{"formula": "RuSi", "sg": "R-3m, rhombohedral", "xc": "PET-OMAD-S (machine-learned potential)", "shear modulus (Hill average) [GPa]": 113.5, "Young's modulus (Hill average) [GPa]": 295.8, "elastic constant C11 [GPa]": 455.3, "elastic constant C12 [GPa]": 146.8, "elastic constant C44 [GPa]": 92.32, "Poisson's ratio (Hill average)": 0.302}
{"formula": "TaLaMg2O6", "sg": "C2/m, monoclinic", "xc": "PBEsol", "shear modulus (Hill average) [GPa]": 42.65, "Young's modulus (Hill average) [GPa]": 115.7, "Poisson's ratio (Hill average)": 0.356, "longitudinal speed of sound in a polycrystal [km/s]": 5.753, "transverse speed of sound in a polycrystal [km/s]": 2.718}
{"formula": "Sb2OSe2", "sg": "C2/m, monoclinic", "xc": "rVV10", "shear modulus (Hill average) [GPa]": 15.72, "Young's modulus (Hill average) [GPa]": 39.91, "Poisson's ratio (Hill average)": 0.270}
{"formula": "LiK2CsCl4", "sg": "Cmmm, orthorhombic", "xc": "rev-vdW-DF2", "shear modulus (Hill average) [GPa]": 9.38, "Young's modulus (Hill average) [GPa]": 24.19, "highest zone-centre vibration of the computed cell [cm⁻¹]": 230.3, "Poisson's ratio (Hill average)": 0.290, "longitudinal speed of sound in a polycrystal [km/s]": 3.532, "transverse speed of sound in a polycrystal [km/s]": 1.921}
{"formula": "OsCs2O2F4", "sg": "C2/m, monoclinic", "xc": "SevenNet-l3i5 (machine-learned potential)", "shear modulus (Hill average) [GPa]": 7.60, "Young's modulus (Hill average) [GPa]": 19.77, "Poisson's ratio (Hill average)": 0.300, "longitudinal speed of sound in a polycrystal [km/s]": 2.266, "transverse speed of sound in a polycrystal [km/s]": 1.211, "elastic Debye temperature [K]": 148.2}
{"formula": "Hg2Zn4Se2TeS3", "sg": "C2, monoclinic", "xc": "Stillinger-Weber (force field)", "shear modulus (Hill average) [GPa]": 28.61, "Young's modulus (Hill average) [GPa]": 75.77, "Poisson's ratio (Hill average)": 0.324, "longitudinal speed of sound in a polycrystal [km/s]": 4.274, "transverse speed of sound in a polycrystal [km/s]": 2.179, "elastic Debye temperature [K]": 252.1}
{"formula": "CuCdGe2P4", "sg": "I-4, tetragonal", "xc": "PET-OMat-S (machine-learned potential)", "shear modulus (Hill average) [GPa]": 30.46, "Young's modulus (Hill average) [GPa]": 80.02, "elastic constant C11 [GPa]": 98.35, "elastic constant C12 [GPa]": 62.48, "elastic constant C13 [GPa]": 57.24, "elastic constant C33 [GPa]": 94.03}
{"formula": "Ge4S2SeTe", "sg": "Cm, monoclinic", "xc": "MACE-MPA-0 (machine-learned potential)", "shear modulus (Hill average) [GPa]": 15.65, "Young's modulus (Hill average) [GPa]": 40.81, "Poisson's ratio (Hill average)": 0.304, "longitudinal speed of sound in a polycrystal [km/s]": 3.350, "transverse speed of sound in a polycrystal [km/s]": 1.779, "elastic Debye temperature [K]": 206.4}
{"formula": "Ag2Na4PSb", "sg": "Amm2, orthorhombic", "xc": "PET-OMat-S (machine-learned potential)", "shear modulus (Hill average) [GPa]": 13.67, "Young's modulus (Hill average) [GPa]": 34.93, "Poisson's ratio (Hill average)": 0.278, "longitudinal speed of sound in a polycrystal [km/s]": 3.380, "transverse speed of sound in a polycrystal [km/s]": 1.875, "elastic Debye temperature [K]": 213.8}
{"formula": "FeRuSi2", "sg": "P4/mmm", "xc": "PET-OMAD-S (machine-learned potential)", "shear modulus (Hill average) [GPa]": 114.1, "Young's modulus (Hill average) [GPa]": 296.1, "highest zone-centre vibration of the computed cell [cm⁻¹]": 397.1, "energy of mixing from FeSi and RuSi in the Pm-3m structure [meV/atom]": 54.91, "Poisson's ratio (Hill average)": 0.298, "longitudinal speed of sound in a polycrystal [km/s]": 7.136}
{"formula": "W2TiS5Te", "sg": "Cm", "xc": "GFN1-xTB (tight binding)", "shear modulus (Hill average) [GPa]": 44.02, "Young's modulus (Hill average) [GPa]": 109.3, "Poisson's ratio (Hill average)": 0.242}
{"formula": "Mo5Ta3", "sg": "P-4m2, tetragonal", "xc": "EAM (force field)", "shear modulus (Hill average) [GPa]": 101.5, "Young's modulus (Hill average) [GPa]": 267.5, "elastic constant C11 [GPa]": 381.4, "elastic constant C12 [GPa]": 171.2, "elastic constant C13 [GPa]": 179.2, "elastic constant C33 [GPa]": 370.3}